Calculations on H at an interstitial site complexed with Zn incorporated on the In sublattice (H_{i}–Zn_{In}) in cubic indium sesquioxide (charge +1, spin 1/2, on the In site with 6 O at a mean 2.19 Å, about C1 symmetry, nucleus: In with 6 O at 2.13 to 2.29 Å, 4.79 Å from the atom with the most spin) with PBEsol on HSE06 geometries yield a ∫(ρ↑ − ρ↓) dV over the atom's Voronoi cell of 0.002 electrons.
With HSE06 on r²SCAN+rVV10 geometries, we obtain for (Sc,Ta)-codoped HfO2 in the non-polar Pbcn phase, with Sc on 12.5% and Ta on 12.5% of cation sites (relaxed lattice parameters and positions (zero stress), one Hf24Sc4Ta4O64 SQS, no configurational averaging) (remark: not checked against measurements) an offset of the highest occupied level from that of the polar Pca2_1 phase, aligned at the anions of -0.35 eV and a conduction band minimum relative to that of the polar Pca21 phase (aligned at the anions) of 0.19 eV.
Calculations on a Cl atom (bonded to Ti of the surface; one of 2 alike) of reacted Cl2 (split into 2 × Cl (on Ti)) on bare C54-TiSi2(001) (coverage 0.64 per nm²) with r²SCAN+rVV10 (remark: the thin slab distorts; the surface is metastable, as it has a lower form; other products may be lower) yield an adsorbate–substrate bond distance d(Cl–Ti) of 2.26 angstrom and a vertical distance above the highest heavy atom of the adsorbate-free surface of 2.4 angstrom.
Calculations on butylphosphonic acid adsorbed on bare W(110) (1.13 nm² cell) with RPBE//r²SCAN+rVV10 (remark: not checked against measurements) yield a molecular ΔE_ads (negative for binding) of -0.50 eV.
Calculations on Cu on Cd's site in wurtzite CdSe in P63mc with DFT-HSE06 yield a nearest-neighbor Cu-Se distance (charge state 0) of 2.42 angstrom, a Δr(Cu) from the lattice site, q = 0 of 0.02 angstrom, a nearest-neighbor Cu-Se distance (charge state -1) of 2.45 angstrom and a Δr(Cu) from the lattice site, q = -1 of 0.02 angstrom.
With harmonic transition-state theory on RPBE//rev-vdW-DF2, we obtain for the reaction Al(hfac)(CH3)2* → Al(hfac)(CH3)* + CH3* on Cu(111) (hfac: hexafluoroacetylacetonate) a common logarithm of the rate constant of the back reaction in s⁻¹ per site, at 300 °C and unit coverages of -0.3 and a reactive sticking coefficient at 300 °C (log10) of -26.9.
Calculations on the reaction of adsorbed IrF6 with adsorbed SiI3 to give adsorbed IrF5 and SiFI3 on silicon-terminated IrSi(011) (lattice constants b < a < c) with r²SCAN+rVV10//rev-vdW-DF2 (remark: the same calculation in rev-vdW-DF2 missed its lab check; only an estimate, as no saddle converged) yield an activation barrier with respect to the separately adsorbed reactants of 3.66 eV.
Calculations on gaseous TeCl(NH2) (name: amidochlorotellurium) with binary-encounter-Bethe (BEB) theory on Hartree-Fock orbitals with an ωB97M-V threshold (remark: not checked against measurements) yield an electron-impact TICS at 70 eV of 10.5 Å², an electron-impact TICS at 100 eV of 9.94 Å², an electron-impact TICS at 200 eV of 7.55 Å², an electron-impact TICS at 500 eV of 4.28 Å² and an electron-impact TICS at 1000 eV of 2.56 Å².
With HSE06-D3(BJ)//r²SCAN+rVV10, we obtain for the etch step *Zr + *OH + HF(g) + H2O(g) → *Zr-F + H2O(g) + H2O(g) (HF turning OH into H2O, with H2O as the proton's relay) on monoclinic ZrO2(-111), hydroxylated, with 4.5 bridging OH groups per square nanometre (1.33 nm² surface cell) (remark: not checked against measurements; no saddle was found; the barrier from the intact adsorbed state is unknown) a maximum energy climb along the path through desorption, from any state to a later one of 1.79 eV.
Calculations on a C atom (in a molecule with no bond to the surface; bonded to 3 H and C; C-C 1.52 Å; one of 2 alike) of intact adsorbed Zr(NEtMe)4 on amorphous SiO2 bearing 4.1 OH groups per square nanometer (adsorption density 0.69 nm⁻²) with PBEsol ΔSCF on r²SCAN+rVV10 geometries (remark: its lab check passed, but had no case like this; one small patch, and a learned potential made the glass; the surface is metastable, as it has a lower form; at best metastable, as a reacted form is lower) yield an EB(C 1s) (adsorbate-free surface E_vac = 0, calibrated to one experimental line) of 290.09 eV.
Calculations on the Σ3 (77-5)/(-1 -1 11)[1-10] asymmetric tilt grain boundary in fcc Ag with DFT-r2SCAN (remark: this method missed its lab check; may depend on the cell's size) yield a grain-boundary energy, γGB of 0.372 J/m^2 and a ΔV/A of 0.20 angstrom.
With B3LYP-D4/C-PCM, we obtain for the second transition state in the aqueous cleavage of the Si-O bond of Si(OH)3-OSi(OH)3 (a cluster model of SiO2) by HF2⁻ (3 further explicit waters, etchant at 1 mol/L, associative path; at this point: H transfer) a d(Si–O) for the bond to the leaving group of 1.894 angstrom and an imaginary frequency magnitude of 103 cm⁻¹.